First-principles data

Within DFT (PBE), a (100)-oriented PdNiGe surface [No. 31] (slab thickness = 3.9 Å) (remark: doubtful: it includes the strain energy of another functional's geometry) is found to have a surface energy of 1.21 J/m².
A nanosheet of ordered W0.5Mo0.5O3 [No. 31] (2 layers thick) was studied in r2SCAN0, where its calculated minimum direct band gap equals 4.457 eV.
Within DFT (PBE), the (110) surface of AlTaO4 [I41md] (4.6 Å film) is found to have a mean nearest-neighbour (NN) spacing of 1.849 Å, a separation of the film's two opposite outermost atomic planes of 4.255 Å and a shortest interatomic distance of 1.830 Å.
Within DFT (LDA), the (110) surface of AuIn2 [Fm-3m] (4.6 Å film) (remark: doubtful) is found to have a WF of 4.28 eV.
Within optB88-vdW, a F_i⁰ center in Mo3ReS7Te [No. 156] (supercell of 36 atoms) is found to have an average DOS within approximately ±0.4 eV of the Fermi level of 0.136 states/eV per atom.
GdY2N3 [P-3m1] was studied in DFT (PBEsol), where its atomic volume equals 14.5 Å³ per atom.
Within DFT (PBEsol), a (101)-oriented CuO surface [No. 131] (slab thickness = 10.1 Å) is found to have a WF of 5.43 eV. Experiment gives CuO (C2/c) a work function of 5.34 eV (photoelectric threshold of semiconductor, surface possibly not fully clean).
Within DFT (PBEsol), Li2Ag [R3m] (remark: doubtful: it includes the strain energy of another functional's geometry) is found to have a formation energy of -0.08 eV/atom.
Within HSEsol, a (11-20)-oriented ordered Sn0.25Si0.75 surface [No. 156] (H-terminated 6.0 Å slab) is found to have a calculated minimum direct band gap of 2.985 eV.
Within PET-OMAD-S (machine-learned potential), an O_i⁰ center in rutile SnO2 (supercell size: 24 atoms, chemical potential limit: Sn-rich) is found to have a ΔE_f of 4.88 eV.
Within PET-OMat-S (machine-learned potential), CoAsP [No. 4] is found to have a polycrystalline shear modulus in the Voigt-Reuss-Hill approximation of 95.11 GPa and an isotropic Young's modulus in the Voigt–Reuss–Hill (VRH) scheme of 235.1 GPa.
A nanosheet of Sn2GeSe6 [No. 162] (1 ML) was studied in PBE+D3(BJ), where its average electron effective mass equals 0.31 m0.
Within PBE+D3(BJ), a Sc_Y center in YCI [No. 12] (with 25% scandium) is found to have an average DOS within approximately ±0.4 eV of the Fermi level of 0.262 states/eV per atom.
Within PBE+D3(BJ), TiSnS2Se2 [No. 10] is found to have an average DOS within approximately ±0.2 eV of the Fermi level of 0.246 states/eV per atom.
Cs2Ge2Cl3Br3 [No. 8] was studied in PET-OMat-S+D3(BJ) (machine-learned potential), where its atomic volume equals 33.6 Å³ per atom.
Within SevenNet-l3i5 (machine-learned potential), a (100)-oriented Al3As2Sb surface [No. 44] (slab thickness = 6.2 Å) is found to have a surface energy of 0.58 J/m².